DFT results

With HSE06, we obtain for Au2SiSb (R-3m, no. 166) (lattice parameters set to Au2GeSb values) a DOS near EF (about ±0.2 eV) of 0.369 states/eV per atom and an average band velocity magnitude at EF of 11.79 10⁵ m/s.
With PBEsol, we obtain for LiHfNO (Pmmn) (remark: doubtful: two programs disagree under PBEsol) an εs of 33.4.
Calculations on NaGaAsH (P3m1, no. 156) with r²SCAN yield a formation energy per atom of -0.44 eV per atom.
Calculations on BaMgB2O5 (C2, no. 5) (-0.5% equibiaxial strain in (100)) with SevenNet-0+D3(BJ) (machine-learned potential) yield a volume of 13.1 Å³/atom.
With EAM (force field), we obtain for Cu3Ag (P-6m2, no. 187) a volume of 13.6 Å³/atom.
With AM05, we obtain for Co2RuAl3 (P4/mmm, no. 123) a volume of 11.9 Å³/atom.
Calculations on TiTa3 (P4/nmm, no. 129) (lattice parameters set to TiV3 values) with PBEsol (remark: doubtful) yield an electron-phonon resistivity at 300 K of 37.7 μΩ cm.
With GFN1-xTB (tight binding), we obtain for Al5As4Sb (R3m) (remark: without LO-TO splitting) a highest phonon wavenumber at q = 0 (without LO–TO splitting) of 408 cm⁻¹.